Computed values

Al4 C5 Zr2 (R-3m), phosphorus replacing carbon (next to 5 Al), 5% P
functional: DFT (r2SCAN)
lattice constant a: 3.366 angstrom
unit cell dimension c: 41.53 angstrom
average nearest-neighbor distance at the 5-coordinate dopant site: 2.266 angstrom
atomic volume change ΔΩ/Ω<sub>0</sub>: 2.682 %

Mg2 Pt9 Sn1 (P4/mmm)
functional: DFT (PBEsol)
density of states N(E) averaged over approximately E<sub>F</sub> ± 0.4 eV: 0.672 states/eV per atom

Fe1 O4 Rb2 Tl1 (I-4)
functional: DFT (r2SCAN)
remark: not the ground state
ρ<sub>calc</sub>: 5.543 g cm⁻³
mean nearest-neighbour distance: 2.161 angstrom
lattice constant a: 6.141 angstrom
unit cell dimension c: 7.867 angstrom
mean interatomic distance between rubidium and its 4 nearest neighbouring atoms: 2.868 angstrom

HfZrGa2 (I41md), (110) surface, 8.1 Å film
functional: DFT (PBEsol)
surface energy σ: 1.88 J m⁻²